[HSE06 on r²SCAN geometries] non-crystalline InGaZnO4, O atom (bonded to 1 In, 1 Ga and 1 Zn; 2.95 Å from the defect) at an O vacancy (charge 0; the missing O was bonded to 3 In and 1 Ga; nearest metals In at 1.8 Å, In at 2.0 Å, In at 2.2 Å, Ga at 2.4 Å and Ga at 3.3 Å) (remark: such values missed their lab check; a learned potential made the glass): C_Q(¹⁷O) = 3.28 MHz